DFT results

formula  system  functional  remark  energy of mixing from PtSSe and PtSTe as such sheets [meV/atom]
Pt4S4Se3Te  two-dimensional structure  PET-OMat-S (machine-learned potential)  doubtful: the cell and its end members may not have kept one structure  -1.285